Crystal & Case & Functional & Remark & Result \\
\hline
*SiCl$_{2}$I$_{2}$ → *SiClI$_{2}$ + *Cl on TaSi$_{2}$(10-12) (Si-terminated) & - & r2SCAN+rVV10//rev-vdW-DF2 & the same calculation in rev-vdW-DF2 missed its lab check & activation barrier from the adsorbed reactant 0.41 eV; energy of the transition state relative to the gas-phase reactant -0.16 eV \\
the reaction MoO2(acac)2* → MoO(acac)2* + O* on Mo(110) precovered with 3.4 C2H5 per nm² & 1.75 nm² cell, acac: acetylacetonate & rev-vdW-DF2 & this method missed its lab check on clean surfaces' barriers & activation barrier from the adsorbed reactant 0.69 eV; energy of the transition state relative to the gas-phase reactant -4.35 eV \\
SiH$_{3}$N(CH$_{3}$)$_{2}$(ads) → SiH$_{2}$N(CH$_{3}$)$_{2}$(ads) + H(ads) on Si-terminated C54-phase TiSi$_{2}$(111) & - & r2SCAN+rVV10//rev-vdW-DF2 & the same calculation in rev-vdW-DF2 missed its lab check & activation barrier from the adsorbed reactant 0.01 eV; energy of the transition state relative to the gas-phase reactant -1.10 eV \\
the reaction Zn(C2H5)2F* → Zn(C2H5)F* + C2H5* on Ru(0001) & - & optB88-vdW//rev-vdW-DF2 & the same calculation in rev-vdW-DF2 missed its lab check & activation barrier from the adsorbed reactant 0.01 eV \\